Li2CrF6 [P42/mnm] by r2SCAN+U (remark: the magnetic order is undecided) → net moment 0.2 μB/atom
PdSeS [P212121] by DD-r2SCANH with spin-orbit coupling → calculated band gap 0.6 eV; vs expt.: PdSeS (PdS2 type): band gap 0.65 eV
V6O11 [P-1], (102) surface by r2SCAN+rVV10 → work function 4.9 eV
Nd2O2(O2) [C2/m] by DFT-r2SCAN → shear modulus 60 GPa, Young's modulus 157 GPa
K2Ti4O9 [C2/m] by DFT-r2SCAN → density 3.44 g/cm³, energy above competing phases 0 meV/atom, cohesive energy 6.18 eV/atom
Mn4FeGe [C2/m] by DFT-r2SCAN → largest atomic moment 3.45 μB, magnetisation 0.00 T, size of the spin polarisation at Fermi level 0.00 %, lead of parallel spins over the best other order -149 meV per magnetic atom
Sc2Br2Cl [C2/m] by DFT-r2SCAN → density 3.37 g/cm³, energy above competing phases 1 meV/atom, cohesive energy 4.16 eV/atom
SnH6S2Cl6 (110) surface [P213], alternative termination by r2SCAN+rVV10 → surface energy 0.2 J/m2